With r²SCAN, we obtain for Co segregant at the Σ3 (111)[11̄0] STGB in bcc W (most energetically favourable interstice, solute density of one atom per 0.70 nm²) (remark: this method missed its lab check) an energy of the segregated solute minus that of the solute on a substitutional site in bulk W of -1.55 eV.

With RPBE, we obtain for F at the coincidence interface of W(110) with N-terminated TiN(111) (one solute atom per 0.99 nm², matched at 14:13 surface cells, rotated by 0.8°, TiN strained by 0.8% and -2.2%) (remark: not checked against measurements; an idealized interface, with no sites tried inside the TiN) a ΔE_seg for the most stable segregation site, bulk W substitutional reference (negative = attractive) of -3.54 eV.